Simulation summary

[GGA-PBEsol] Ni2SbTe (P-6m2): density = 8.81 g/cm³, energy above competing phases = 13 meV/atom, states at Fermi level = 0.61 per eV per atom
[r2SCAN meta-GGA] CdB6O10 (P2_13): density = 3.09 g/cm³, energy above competing phases = 58 meV/atom, cohesive energy = 6.31 eV/atom
[GGA-PBEsol] Zr3V2Si3C (P63/mcm): density = 5.97 g/cm³, energy above competing phases = 6 meV/atom, states at Fermi level = 0.26 per eV per atom
[r2SCAN meta-GGA] CeOs2B2 (Fddd): density = 12.07 g/cm³, energy above competing phases = -59 meV/atom, cohesive energy = 7.05 eV/atom, states at Fermi level = 0.89 per eV per atom
[rev-vdW-DF2] GaS (R3m): density = 3.86 g/cm³, energy above competing phases = -91 meV/atom; vs experiment: GaS (hexagonal, P63/mmc): density 3.75 g/cm³
[r2SCAN meta-GGA] MgGa2Te4 (R3): density = 4.61 g/cm³, cohesive energy = 2.94 eV/atom
[r2SCAN meta-GGA] Cs4Co2VReN7 (P-1): density = 5.38 g/cm³, energy above competing phases = 102 meV/atom, cohesive energy = 4.26 eV/atom
[r²SCAN+rVV10] NiPd2Au2 (I4/mmm): density = 14.80 g/cm³, energy above competing phases = 47 meV/atom, cohesive energy = 4.33 eV/atom, states at Fermi level = 0.53 per eV per atom
[r2SCAN meta-GGA] Sc3B5Bi (P-3m1): density = 5.61 g/cm³, cohesive energy = 5.81 eV/atom, states at Fermi level = 0.341 per eV per atom
[r2SCAN meta-GGA] Hf6Pt8N3 (P-3), no spin: density = 17.17 g/cm³, cohesive energy = 6.87 eV/atom, states at Fermi level = 0.363 per eV per atom
[r2SCAN meta-GGA] Mg11Zn4ScS16 (I4/mmm): density = 3.23 g/cm³, energy above competing phases = 92 meV/atom, cohesive energy = 3.82 eV/atom, states at Fermi level = 0.06 per eV per atom
[GGA-PBEsol] Ti39S40 (Cm): density = 4.59 g/cm³, energy above competing phases = 11 meV/atom, states at Fermi level = 0.17 per eV per atom